Computed values

formula & case & method & remark & core-level Hf 4f7/2 binding-energy shift (relative to the substrate's own line) [eV] & initial-state part of the Hf 4f7/2 shift (relative to the substrate's own line) [eV] & final-state (screening) part of the Hf 4f7/2 shift (relative to the substrate's own line) [eV] \\
\hline
amorphous HfO$_2$ with 6.7 OH groups/nm² & Hf atom (in C7H12HfNO; bonded to N, O and 5 C, and to 2 O of the surface) of the adsorbed product of the step O-Hf(C5H5)(NMe2)2* + H2O → O-Hf(C5H5)(NMe2)(OH)* + HNMe2 (earlier: HfCp(NMe2)3 binds at O-H and loses NMe2 as HNMe2), adsorption density 0.84 nm⁻² & r2SCAN ΔSCF on r2SCAN+rVV10 geometries & its lab check passed, but had no case like this; one small patch, and a learned potential made the glass; the product may have lower forms; less sure for a transition metal in a compound & -0.13 & -0.21 & 0.08 \\